First-principles data

According to DFT-PBEsol, potassium iron fluoride (KFeF₆) in R3̄ (keeping the KOsF₆ lattice) has a mh* (harmonic average over directions) of 4.000 m₀, a largest atomic spin magnetic moment of 2.356 Bohr magnetons and a median optical transition energy of 4.952 eV.
At the DFT-PBEsol level, ordered Hf₀.₅Zr₀.₅Mo₂O₈ in C2 (-1% biaxial strain parallel to (001)) shows a mh* (harmonic average over directions) of 1.970 m₀, a median optical transition energy of 6.397 eV, an energy difference ΔE with respect to the unstrained lattice of 1.908 meV atom⁻¹ and a ⟨σ∥⟩ (tension positive) of -2.113 GPa.
According to vdW-DF-C09, GaAgGeSe₄ in I4̄ has a mh* (harmonic average over directions) of 0.235 m₀, a modulus of rigidity (Hill average) of 19.81 GPa, an E_Hill of 50.98 GPa, a c11 of 53.46 GPa and a c12 of 27.24 GPa.
According to PBEsol+D3, Cu3TeS3F in R3m has a mh* (harmonic average over directions) of 0.625 m₀.
At the DFT (r2SCAN) level, strontium molybdenum selenide (SrMoSe₄) in I4₁/amd shows a mh* (harmonic average over directions) of 1.529 m₀.
At the r2SCAN+D3(BJ) level, CSe2 in P42/mnm (at 1.5 GPa) (remark: doubtful) shows a mh* (harmonic average over directions) of 0.648 m₀.
According to DFT (r2SCAN), Ir2SbAsS2 in P21 has a mh* (harmonic average over directions) of 0.507 m₀.
At the AK13 level, scandium silver bismuth sulfide (ScAg₂BiS₄) in P2/m shows a mh* (harmonic average over directions) of 0.303 m₀ and a median optical transition energy of 3.926 eV.
At the DFT (r2SCAN) level, magnesium lead tin selenide (MgPb₃SnSe₅) in R3m shows a mh* (harmonic average over directions) of 0.150 m₀.
At the DFT (r2SCAN) level, barium zinc oxide (Ba₂ZnO₃) in P3̄m1 shows a mh* (harmonic average over directions) of 0.949 m₀.
According to r2SCAN+D4, C₁₅H₇Cl₂N₄O₂ in P2₁/c (at p = 1 GPa) has a mh* (harmonic average over directions) of 0.964 m₀.
According to hybrid DFT (HSE06), manganese lead fluoride (MnPbF₆) in P1̄ (keeping the MnSnF₆ lattice) has a mh* (harmonic average over directions) of 1.216 m₀ and a largest atomic spin magnetic moment of 2.665 Bohr magnetons.
According to DFT-PBEsol, Mg2AlSbN4 in Pmn21 (+1.5% uniaxial strain along [001]) has a mh* (harmonic average over directions) of 1.365 m₀, an energy difference ΔE with respect to the unstrained lattice of 1.723 meV atom⁻¹ and a uniaxial stress (tension positive) of 3.058 GPa.
At the DFT (r2SCAN) level, magnesium cadmium telluride (Mg₂Cd₅Te₇) in R3m (+1.5% biaxial strain parallel to (0001)) shows a mh* (harmonic average over directions) of 0.302 m₀, an energy difference ΔE with respect to the unstrained lattice of 3.177 meV atom⁻¹ and a ⟨σ∥⟩ (tension positive) of 1.044 GPa.
At the HSEsol level, ZrMgAg₂SeS₃ in Pm (remark: doubtful) shows a mh* (harmonic average over directions) of 0.508 m₀.
At the DFT (r2SCAN) level, AlGa₂B₂P₅ in R3m (under uniaxial strain of +2% in the [0001] direction) shows a mh* (harmonic average over directions) of 0.317 m₀, an energy difference ΔE with respect to the unstrained lattice of 4.999 meV atom⁻¹ and a uniaxial stress (tension positive) of 4.776 GPa.
According to TM, lead platinum oxide (PbPtO₄) in I4₁md (remark: doubtful) has a mh* (harmonic average over directions) of 2.393 m₀.
According to hybrid DFT (HSE06), lithium yttrium titanium oxide (LiYTi₂O₆) in R3 (under uniaxial strain of +1% in the [112̄0] direction) (remark: doubtful) has a mh* (harmonic average over directions) of 5.943 m₀.
According to optB88-vdW, C₄Cl₃CoO₄Ge in R3 (at p = 1.5 GPa) (remark: doubtful) has a mh* (harmonic average over directions) of 5.506 m₀.
According to DFT (r2SCAN), ordered Mg₀.₂₅Hg₀.₇₅Se₀.₅Te₀.₅ in Cmm2 (remark: doubtful: the gap is so narrow that the bands may be inverted) has a mh* (harmonic average over directions) of 0.109 m₀.
At the DFT (r2SCAN) level, CdLi₂GeTe₄ in I4̄2m shows a mh* (harmonic average over directions) of 0.369 m₀.
According to DFT (LDA), boron nitride (BN) in Fmm2 (under +4.5% shear between [100] and [010]) has a mh* (harmonic average over directions) of 0.886 m₀, an energy difference ΔE with respect to the unstrained lattice of 0.764 meV atom⁻¹ and a shear stress component of 0.631 GPa.
At the DFT (r2SCAN) level, Y2CuAgO4 in P-6m2 (remark: doubtful) shows a mh* (harmonic average over directions) of 4.003 m₀.
According to DFT (LDA), rocksaline WMgN₂ has a mh* (harmonic average over directions) of 0.366 m₀.